DFT results

When the removal of one surface atom as Nb(g) on clean Nb(110) surface after uptake of 3.3 N atoms/nm² (in-plane supercell area: 0.92 nm2) is calculated with rev-vdW-DF2//r2SCAN+rVV10 (remark: not checked against measurements; an upper bound), the lowest-energy removal cost among the sites examined, any ligands taken off the surface is 8.56 eV.

When ordered Bi-for-P substitution (1 per 8 P sites) in indium(III) phosphide (InP) in F-43m (neutral In<sub>8</sub>P<sub>7</sub>Bi supercell, space group F-43m, (111)[11-2] shear, all other stress components relaxed) is calculated with DFT-r2SCAN, the strain normal to the shear plane at 35% shear strain is -0.9 %, the strain normal to the shear plane at 38.5% shear strain is -1.0 % and the strain normal to the shear plane at 42% shear strain is -1.2 %.

We ran transition-state theory on r2SCAN+rVV10 on the reaction Si-O + CH3OH → Si-OCH3 + H-O of one molecule with one Si-O bond in borophosphosilicate glass with three B and two P to 14 Si (modelled as Si28B6P4O75) (at one 1.64 Å bond picked for a low product, with the attacked Si bonded to 4 O, and the leaving O to 1 P and 1 Si at an angle of 137° to the bond) (remark: not checked against measurements; the glass is a bond-switching model; no tunnelling or back reaction) and found that its log10 of the pre-exponential factor in s⁻¹ at 900 °C, including the zero-point contribution is 11.3.

We ran ωB97X-D3(BJ) on the reactant complex of the gas-phase protolysis Ta(CH3)3Cl2 + CH3CH2OH → Ta(CH3CH2O)(CH3)3Cl + HCl (singlet) and found that its tantalum–chlorine distance for the bond that the reaction cleaves is 2.35 Å, its Ta-Cl MBO (bond broken on reaction) is 1.08, its hydrogen–oxygen distance for the bond that the reaction cleaves is 0.97 Å, its H-O MBO (bond broken on reaction) is 0.94, its tantalum–oxygen distance for the bond that the reaction forms is 2.46 Å and its tantalum-oxygen bond order from Mayer analysis for the bond that the reaction forms is 0.24.

We ran DFT-HSE06 on Pb replacing Zn in zinc telluride (ZnTe) in F-43m and found that its shortest Pb–Te bond length, q = +2 is 2.84 Å, its off-center displacement of Pb (charge state +2) is 0.12 Å, its shortest Pb–Te bond length, q = +1 is 2.92 Å, its off-center displacement of Pb (charge state +1) is 0.09 Å, its shortest Pb–Te bond length, q = 0 is 2.97 Å and its off-center displacement of Pb (charge state 0) is 0.35 Å.

We ran DFT-r2SCAN on an O atom (bonded to 4 In; 2.78 Å from the defect) at interstitial H (charge +1; as a hydroxyl; nearest metals In at 2.4 Å, In at 2.7 Å, In at 2.7 Å, In at 2.8 Å and In at 2.8 Å) in In<sub>2</sub>O<sub>3</sub> with an amorphous structure (remark: not checked against measurements; a learned potential made the glass; without the cell's charged background, about 0.2 eV higher per unit of positive charge; with the core hole its sign may differ) and found that its initial-state O 1s core-level shift (CLS) from the mean O binding energy in the defect-free film is -0.25 eV and its change in the atom's initial-state O 1s binding energy on introducing the defect is -0.06 eV.

We ran r2SCAN on HSE06 geometries on an oxygen–silicon divacancy in zircon (ZrSiO<sub>4</sub>) (charge -3, spin 1/2, about Cs symmetry, nucleus: O with 1 Si at 1.60 Å and 2 Zr at 2.12 to 2.26 Å, 5.82 Å from the atom with the most spin) and found that its ¹⁷O quadrupolar coupling constant C<sub>Q</sub> is -2.50 MHz and its atomic spin population (Voronoi partitioning) is 0.007 electrons.

We ran DFT-r2SCAN on an O atom (bonded to 2 In and 2 Zn; 3.17 Å from the defect) at an O vacancy holding one H (charge +1; as H on metal; the missing O was bonded to 2 In and 2 Zn; nearest metals Zn at 1.7 Å, In at 2.0 Å, In at 2.6 Å, Zn at 2.8 Å and Zn at 3.0 Å) in amorphous In-Ga-Zn oxide (In:Ga:Zn = 5:1:6) (remark: such values missed their lab check; a learned potential made the glass) and found that its nuclear quadrupole coupling constant C_Q of ¹⁷O is -1.91 MHz and its EFG tensor asymmetry is 0.30.